Computed values

ScTi3In3 [P6_3/m], (0001) slab, 9.4-Å-thick slab / HISS (remark: doubtful: it includes the strain energy of another functional's geometry) / surface energy 1.3 J/m²
MgAg2Cu [I-4m2], (100) surface, 5.9 Å film / r2SCAN+rVV10 / surface energy 1.3 J/m²
RhPt2 [I41/amd], (001) surface, 17.4 Å film / PBEsol / surface energy 2.6 J/m²
BaAg2AlSe4 [I222], (100) slab, 10.4-Å-thick slab / PET-MAD-S 1.6 (machine-learned potential) (remark: doubtful: a label or description may not fit the structure that was computed) / surface energy 0.4 J/m²
Ca2Pt2In [C2/c], (010) surface, 5.6 Å film / MACE-MPA-0 (machine-learned potential) / surface energy 0.8 J/m²
HfPdIn [P-62m], (10-10) slab, 6.6-Å-thick slab / PET-OMAD-S (machine-learned potential) / surface energy 1.7 J/m²
SrAg2InGa [Imm2], (010) surface, 8.9 Å film / rMS-RPBEl (remark: doubtful: it includes the strain energy of another functional's geometry) / surface energy 0.7 J/m²
TiTa2Nb2 [C2/m], (100) slab, 6.7-Å-thick slab / PBEsol / surface energy 2.9 J/m²